First-principles data

crystal	symmetry	system	method	remark	phonon thermal conductivity at 200 K [W/m-K]	phonon thermal conductivity at 400 K [W/m-K]	phonon thermal conductivity at 600 K [W/m-K]
bixbyite In2O3	Ia-3	B on In's site, C2-symmetric In site, charge +2, B relaxed off the site, no free-carrier scattering, 1e20 defects/cm³	PBEsol (partly with r²SCAN force constants) + T-matrix and Boltzmann transport	the same calculation in r2SCAN missed its lab check on dopants that give free carriers; the defect's scattering is probably a little low	13.6	7.21	5.16
zinc-blende gallium monoarsenide	F4̄3m, no. 216	substitutional W impurity at the Ga site, neutral charge state, 1 unpaired electron, defect concentration 1 × 10²⁰ cm⁻³	HSE06 (partly with r²SCAN force constants) + T-matrix and Boltzmann transport	the same calculation in r2SCAN missed its lab check; leaves out scattering by the defect's spin or reorientation; from a small supercell, whose images affect the defect strongly; the force constants are rough	38.8	22.2	15.5
hexagonal indium mononitride	-	substitutional Mo impurity at the In site, defect charge +3, conc. 1E20 cm-3, w/o free-carrier scattering, directional avg.	PBEsol (partly with r²SCAN force constants) + T-matrix and Boltzmann transport	the same calculation in r2SCAN missed its lab check on dopants that give free carriers; the defect's scattering is probably a little low; the change in the bonds probably reaches beyond the atoms calculated; from a small supercell, whose images affect the defect strongly; the host's gap nearly or wholly closes in this functional	72.2	39.3	27.7
zinc-blende gallium monophosphide	F4̄3m, no. 216	interstitial As, [defect] = 1×10²⁰ cm⁻³, q = -1, ignoring scattering from mobile carriers	PBEsol (partly with r²SCAN force constants) + T-matrix and Boltzmann transport	the same calculation in r2SCAN missed its lab check on dopants that give free carriers; the defect's scattering is probably a little low; from a small supercell, whose images affect the defect strongly	28.0	17.1	12.8
c-elemental silicon	-	substitutional Ir dopant, [defect] = 1×10²⁰ cm⁻³, q = -1, ignoring scattering from mobile carriers	r²SCAN + T-matrix and Boltzmann transport	this method missed its lab check on dopants that give free carriers; rough, as its electronic state depends on the k-points	46.1	32.6	25.6
cubic zinc telluride	-	substitutional As impurity at the Zn site, [defect] = 1×10²⁰ cm⁻³, q = +1, ignoring scattering from mobile carriers	PBEsol (partly with r²SCAN force constants) + T-matrix and Boltzmann transport	the same calculation in r2SCAN missed its lab check on dopants that give free carriers; the defect's scattering is probably a little low; from a small supercell, whose images affect the defect strongly	12.4	7.19	5.02
β-trisilicon tetranitride	-	substitutional B impurity at the Si site, defect conc. 1E20/cm³, zero charge, 1 unpaired e⁻, directional avg.	HSE06 (partly with r²SCAN force constants) + T-matrix and Boltzmann transport	the same calculation in r2SCAN missed its lab check; leaves out scattering by the defect's spin or reorientation; this method makes the pure crystal's conductivity far too high	243	107	68.8
alpha-aluminum(III) oxide	R3̄c, no. 167	substitutional vanadium impurity at the Al site, defect charge +2, conc. 1E20 cm-3, w/o free-carrier scattering, directional avg.	HSE06 (partly with r²SCAN force constants) + T-matrix and Boltzmann transport	the same calculation in r2SCAN missed its lab check on dopants that give free carriers; the defect's scattering is probably a little low	53.0	22.3	14.9
α-gallium sesquioxide	R3̄c, no. 167	substitutional Mg impurity at the Ga site, defect charge +1, conc. 1E20 cm-3, w/o free-carrier scattering, directional avg.	PBEsol (partly with r²SCAN force constants) + T-matrix and Boltzmann transport	the same calculation in r2SCAN missed its lab check on dopants that give free carriers; the defect's scattering is probably a little low	20.5	9.79	6.62
IGZO (ZnInGaO₄)	R3m, no. 160	substitutional Ir impurity at the In site, ordered structural model, uncharged defects at 1 × 10²⁶ m⁻³, orientation-averaged	PBEsol (partly with r²SCAN force constants) + T-matrix and Boltzmann transport	the same calculation in r2SCAN missed its lab check; the real, disordered material conducts heat much less well	36.3	15.2	9.69
zinc-blende boron nitride	-	substitutional Zr impurity at the B site, neutral charge state, 1 unpaired electron, defect concentration 1 × 10²⁰ cm⁻³	r²SCAN + T-matrix and Boltzmann transport	this method missed its lab check; leaves out scattering by the defect's spin or reorientation; the force constants are rough	285	234	211
4H-carborundum	P6₃mc, no. 186	interstitial Cr, 4H structure, +1 charge state, spin moment 1 μB, carrier scattering excluded, n_def = 1×10²⁰ cm⁻³, isotropic average	HSE06 (partly with r²SCAN force constants) + T-matrix and Boltzmann transport	the same calculation in r2SCAN missed its lab check on dopants that give free carriers; the defect's scattering is probably a little low; leaves out scattering by the defect's spin or reorientation	408	175	117
C	Fd-3m	Se on C's site, charge +1, 1 unpaired electron, no free-carrier scattering, 1e20 defects/cm³	HSE06 (partly with r²SCAN force constants) + T-matrix and Boltzmann transport	the same calculation in r2SCAN missed its lab check on dopants that give free carriers; leaves out scattering by the defect's spin or reorientation; from a small supercell, whose images affect the defect strongly	592	376	361